PBE+D3(BJ) run on AlGaNAs (P-6m2) finished: E_f = 0.4 eV atom⁻¹